DFT results

[PET-OMat-S (machine-learned potential)] Pb3CdS2Se2 (R3m): K0 = 51 GPa
[DFT (LDA)] rocksalt scandium monoselenide (Fm-3m), under biaxial strain of +1% in the (001) plane: mean density of states in a window of roughly ±0.2 eV centred on EF = 0.593 states/eV per atom, average band velocity magnitude at EF = 6.631 10⁵ m/s, E_strain = 2.915 meV per atom, average in-plane stress (tensile positive) = 2.514 GPa
[DFT (LDA)] Ta2NbAsN2 (Amm2): E_form = -1.04 eV atom⁻¹
[DFT (r2SCAN)] Be3Zn3Se5Te (P3m1) (remark: without LO-TO splitting): top zone-centre optical mode = 544 cm⁻¹
[hybrid DFT (HSE06)] 15R-carborundum (remark: without LO-TO splitting): top zone-centre optical mode = 960 cm⁻¹; vs experiment: highest zone-centre phonon 965 cm⁻¹ (15R, Raman)
[PET-OMAD-S (machine-learned potential)] CaBiS3 (C2/m): lowest optical-branch frequency at the BZ center (negative for an imaginary mode) = 33.93 cm⁻¹
[hybrid DFT (HSE06)] SnSi5C6 (P3m1), under biaxial strain of -0.8% in the (0001) plane: calculated lowest direct bandgap = 3.360 eV
[DFT (r2SCAN)] Sr2AgAuO4 (C2/m), -0.5% biaxial strain in the (100) plane: volume = 15.5 Å³ per atom
[DD-RSH-CAM] wurtzite beryllium monosulfide (P63mc), under biaxial strain of +1% in the (0001) plane: calculated lowest direct bandgap = 6.590 eV
[DFT (r2SCAN)] Ru6ZnGaSn4 (P6/mmm): mean density of states in a window of roughly ±0.4 eV centred on EF = 0.664 states/eV per atom, spin polarization around the Fermi energy = -21.89 %, maximum atom-resolved spin moment = 1.204 Bohr magnetons
[DFT (r2SCAN)] B3P2Sb (P3m1): stiffness matrix element C44 = 116.3 GPa, Poisson's ratio (Hill) = 0.153, Vickers hardness (empirical model) = 19.04 GPa, longitudinal wave speed cL in a polycrystal = 8.413 km s⁻¹, transverse acoustic velocity vT in polycrystalline form = 5.386 km s⁻¹, Debye temperature from elastic constants = 735.1 K
[DFT-PBEsol] Pt3GeSi2 (C222), same cell size and shape as Pt3PdSi2: mean density of states in a window of roughly ±0.2 eV centred on EF = 0.340 states/eV per atom, Drude ħω_p (rms average over x, y and z) = 6.529 eV, ⟨ρλ⟩ (orientational average) = 10.08 10⁻¹⁶ Ω m²
[rVV10] CsLaTe2 (R3m), uniaxial [11-20] strain of -1.2%: calculated energy gap = 1.56 eV
[DFT-PBEsol] Ba2AlSi3 (Imm2): longitudinal wave speed cL in a polycrystal = 4.743 km s⁻¹, transverse acoustic velocity vT in polycrystalline form = 2.826 km s⁻¹, Debye temperature from elastic constants = 317.9 K
[rVV10] HfVSe2Te2 (P2/m): net spin moment = 0.21 Bohr magnetons per atom
[PBEsol+DMFT] VBiTe (Pmn21) (remark: not the ground state): largest paramagnetic-state d-shell local moment at long times = 2.709 Bohr magnetons, instantaneous d-shell moment (maximum over sites) = 3.008 Bohr magnetons